DFT results

| Formula | Space group | Functional | Remark | Polycrystalline transverse sound velocity [km s⁻¹] | Debye temperature from elastic wave velocities [K] |
|---|---|---|---|---|---|
| Cd2HgZn2Te5 | Cm | MACE-MPA-0 (machine-learned potential) | - | 1.607 | 165.7 |
| Ca2Mg4As3N | Cm | PET-MAD-S 1.6 (machine-learned potential) | - | 3.230 | 385.7 |
| CdZn5Te2SSe3 | Cm | Stillinger-Weber (force field) | - | 2.461 | 280.2 |
| Ca4Te3Se | Pm-3m | PET-OMat-S (machine-learned potential) | - | 2.445 | 255.7 |
| CdCoC2O6 | R-3 | PET-OMat-S (machine-learned potential) | - | 3.058 | 461.1 |
| SrCa3Zn2N4 | Amm2 | PBEsol | - | 3.314 | 431.4 |
| B4As3N | P-43m | PBEsol | - | 5.381 | 781.8 |
| Sr2ScVO6 | I4/m | PBEsol | doubtful | 3.714 | 539.5 |